| Formula | Space group | Method | Remark | Relative energy E$_{rel}$ (reference: R32 ordering) [meV atom⁻¹] |
|---|---|---|---|---|
| rhombohedral LuScO$_{3}$ | R3c, no. 161 | GGA-PBE | - | -15.54 |
| rhombohedral AlGaO$_{3}$ | R3, no. 146 | PBEsol+D3(BJ) | doubtful: it includes the strain energy of another functional's geometry | -0.604 |